Pd5CoSi2Ge (Amm2, no. 38) by revPBE -> density of states within about 0.2 eV of the Fermi energy 0.446 states/eV per atom
TaSi (Cmmm, no. 65) by DFT-PBEsol -> density of states within about 0.2 eV of the Fermi energy 0.417 states/eV per atom